Simulation summary

When Fe3Ga in Immm is calculated with HSE06, the lowest optical-branch frequency at the BZ center (negative for an imaginary mode) is 141.1 cm^-1.
When L12 AlPt₃ (+1.6% (110) biaxial strain) is calculated with r2SCAN+SOC, the mean atomic volume is 15.0 A^3/atom.
We ran r2SCAN+rVV10 on AlSnTe₃ (aluminum tin telluride) in No. 162 (same cell size and shape as AlGeTe₃) and found that its lowest optical-branch frequency at the BZ center (negative for an imaginary mode) is 21.89 cm^-1.
When Ge₃SiTiW in No. 38 is calculated with PET-OMAD-S (machine-learned potential) (remark: without LO-TO splitting), the highest-frequency Γ mode without LO–TO splitting is 284 cm^-1.
We ran PBEsol+SOC on intermetallic CuRh₂ in No. 139 and found that its D(E) averaged from about 0.2 eV below to about 0.2 eV above E_F is 1.431 states/eV per atom.
When B₂GaInN₄ in No. 38 is calculated with HSE06+BSE, the RI at 589 nm (incl. excitons) is 2.514.
When ordered Sn₀.₅Ge₀.₅ in No. 187 is calculated with PBEsol (remark: doubtful: the k-mesh, or the interpolation on it, may be too coarse), the Tr(κ_L)/3 at 300 K is 3.173 W/(m K), the in-plane (⊥ c) lattice thermal conductivity at 300 K is 3.555 W/(m K), the lattice thermal conductivity κ_L along c at 300 K is 2.408 W/(m K) and the lattice thermal conductivity (κ_xx + κ_yy + κ_zz)/3 at 300 K with one isotope per element is 3.252 W/(m K).
We ran PBEsol on NiZnSn₂O₆ (nickel zinc tin oxide) in No. 146 and found that its mean atomic volume is 11.2 A^3/atom.
When intermetallic SrCa₂Ga₄ in No. 71 is calculated with PET-OMAD-S (machine-learned potential), the bulk modulus is 35 GPa.
When Ge₂Li₃NaSe₈Zn₂ in No. 1 is calculated with PBEsol, the hole eff. mass (directional harmonic avg.) is 0.542 m0, the G_Hill is 13.31 GPa, the Hill-averaged Young's modulus is 35.44 GPa, the maximum zone-centre vibrational frequency of the computational cell is 361.8 cm^-1, the Poisson's ratio (Voigt–Reuss–Hill average) is 0.331 and the isotropic aggregate V_P is 3.577 km s⁻¹.
We ran HSE06 on intermetallic Pd₇Zn in No. 225 and found that its mean atomic volume is 14.7 A^3/atom.
When ScIn3GaN5 in R3m (-2.25% biaxial strain in the (0001) plane, other dimensions held) is calculated with r²SCAN, the E(ε) − E(0) is 16.89 meV atom⁻¹ and the mean in-plane normal stress in the tension-positive convention is -8.684 GPa.